Compound & Symmetry & System & Theory & Result \\
\hline
Hf$_{5}$Te$_{2}$ & I4/mmm & - & r2SCAN+rVV10 & formation energy -0.5 eV/atom \\
Nb2O & P-31m & - & DFT-r2SCAN & density 8.17 g/cm³; cohesive energy 6.51 eV/atom; states at Fermi level 0.418 per eV per atom \\
Ga$_{5}$Al$_{3}$GeO$_{14}$ & R3 & - & DFT-r2SCAN & shear modulus 96 GPa; Young's modulus 244 GPa \\
HfHg & P$\bar{3}$m1 & - & DFT-r2SCAN & volume 22 Å³/atom \\
AlSbO3 & R-3 & - & an optimally tuned hybrid (PBE-based) & tuned share of exact exchange at short range 28.3 %; spread of the Wannier function that it's tuned on 0.94 Å² \\
CsZr3Se6 & Cm & - & DFT-r2SCAN & density 4.32 g/cm³; energy above competing phases -9 meV/atom; cohesive energy 4.95 eV/atom; states at Fermi level 0.38 per eV per atom \\
CuMg31Ti7NbN32 & P1 & - & r2SCANh & calculated band gap 1.8 eV \\
Na2AsSe2S & C2/m & - & G0W0 from r2SCAN & calculated band gap by G0W0 2.92 eV \\
Ba3Ge2Si2Te & P21/m & - & r2SCAN+rVV10 & magnetic moment 0.0 μB/atom \\
Ti$_{5}$CN$_{4}$ & R$\bar{3}$m & - & DFT-r2SCAN & magnetic moment 0.0 μB/atom \\
ScAl$_{2}$Te$_{4}$ & R$\bar{3}$m & (0001) facet & r2SCAN+rVV10 & work function 3.3 eV \\
RbAg2Au3 & P6/mmm & - & DFT-r2SCAN & calculated band gap 0.0 eV \\
Pd$_{2}$Cd$_{2}$Al & I4/mmm & - & DFT-r2SCAN & density 9.27 g/cm³; energy above competing phases 5 meV/atom; cohesive energy 3.37 eV/atom; states at Fermi level 0.33 per eV per atom \\
ZrNi3Ga2 & P63/mmc & - & DFT-r2SCAN & bulk modulus 168 GPa \\
Ca$_{4}$Bi$_{2}$Se & Fd$\bar{3}$m & - & DFT-r2SCAN & formation energy -1.2 eV/atom \\
Cs$_{2}$Ba$_{2}$Ca$_{3}$H$_{8}$S$_{2}$ & I4/mmm & - & DFT-r2SCAN & shear modulus 23 GPa; Young's modulus 55 GPa \\